Calculated properties

DFT-r2SCAN predicts that PdAuSn2 [P-3m1] has an E_form of -0.33 eV per atom.

HSE06+D3 gives ClFN2Zr2 [P-3m1] a magnetic moment per atom of 0.00 μB/atom.

Our DFT code (PBE) with saddles predicts that 80 nm grain size Cu–0.155% In with Σ5(310) CSL boundaries has a solute concentration in the bulk of the grains of 0.012 at%, a segregation energy ΔE_seg of -0.846 eV and a log10 TTF (hours) of 4.11.

DFT-r2SCAN gives the (110) facet of Ir2NaPa [Fm-3m] a WF of 3.30 eV.

r2SCAN+rVV10 predicts that the (10-10) surface of wurtzite AlP [P63mc] has an ionization potential of 5.91 eV.

r2SCAN+rVV10 predicts that K3HfBeP3 [Pmn21] (no spin) has an E_form of -0.59 eV per atom.

HSE (33% exact exchange) defect and phase energies in mass action gives a crystal of ZnTe grown at anion share 0.3 and a temperature of 1000 °C, with phosphorus doping of 10^19.8 per cm³ a supersaturation (μ − μ_sat) of 0.123 eV.

r2SCAN+rVV10 predicts that the (001) surface of Ba2Ru3ZnP4 [P4/nmm] has a WF of 4.61 eV.

VASP (PBEsol) predicts that ZnTe, doped with 10^17.9 cm⁻³ As, grown at 1000 °C with anion share 0 has a base-10 logarithm of the hole concentration per cm³ of 18.22, a log10(compensating charge concentration [cm^-3]) of 15.01, a base-10 logarithm of the equilibrium solubility in cm⁻³ of 20.51 and a supersaturation (μ − μ_sat) of -1.21 eV.

DFT-r2SCAN predicts that Al6CaTb [P-6m2] has an E_form of -0.34 eV per atom.

DFT-r2SCAN gives In2N4Ti5 [P-3m1] an E_form of -1.43 eV per atom.

DFT-r2SCAN gives InRhSn [F-43m] an E_form of -0.41 eV per atom.